## VAu5 in P2/m
HSE06 hybrid DFT results
calculated electronic band gap: 0.00 eV

## MgMn₂F₆ (0001) in No. 148, d_slab = 20.3 Å
HSE12 results
remark: doubtful: the cell's symmetry or starting geometry may have kept it from a lower structure
calculated electronic band gap: 5.23 eV

## TaRhCoZn in F-43m, (110) surface, 8.5 Å film
DFT-LDA results
calculated electronic band gap: 0.00 eV

## K2NiF4-type calcium orthosilicate (1 0 0) in No. 139, d_slab = 8.9 Å
HSEsol results
calculated electronic band gap: 3.76 eV

## Fe₂Pt₂Pd₅ (0 1 0) in No. 12, d_slab = 5.7 Å
HSE06 hybrid DFT results
calculated electronic band gap: 0.00 eV

## CrRh₂ in No. 194
GAM results
calculated electronic band gap: 0.00 eV

## V4AgTe8 in F-43m, (001) surface, 16.3 Å film
HSE06 hybrid DFT results
calculated electronic band gap: 0.00 eV

## Y₄Ag₄SeS₃Te₄ in No. 8
HSE06 hybrid DFT results
calculated electronic band gap: 2.28 eV